According to DFT-PBEsol, Mg2Zn2Se3Te (space group Cm, no. 8) (remark: doubtful) has a mean electronic dielectric constant ε_∞ of 9.334 and a polarization-averaged long-wavelength refractive index of 3.055.